Simulation summary

Compound	System	Method	Remark	Result
fluorine-terminated bixbyite-type In₂O₃(111) with a F surface density of 3.4 nm⁻²	top In atom (originally bonded to 3 O and 3 F) carrying 2 dmae (the surface has 2 F fewer; dmae = 2-dimethylaminoethoxide), simulation cell with a 1.78 nm² cross-section parallel to the surface	r2SCAN+rVV10	a state may be metastable; crowded by its periodic images	Bader charge on In 1.99 e; total Bader charge on the ligands -1.20 e; displacement of the In atom away from the surface 0.05 Å; shortest bond distance from the In atom to the surface 2.10 Å; remaining back-bond count of the In atom to the surface 4
stibnite Sb₂S₃	indium substituting for antimony, Wyckoff 4c, CN = 5 (S), d_avg = 2.70 Å	r2SCAN+rVV10	-	indium Bader net charge at a total defect charge of 0 1.39 e; indium Bader net charge at a total defect charge of -2 0.80 e
(01-12) InF₃ surface	top In atom (originally bonded to 6 F) carrying 1 N2H4, simulation cell with a 1.17 nm² cross-section parallel to the surface	r2SCAN+rVV10	-	Bader charge on In 2.14 e; total Bader charge on the ligands 0.22 e; displacement of the In atom away from the surface 0.04 Å; shortest bond distance from the In atom to the surface 2.06 Å; remaining back-bond count of the In atom to the surface 5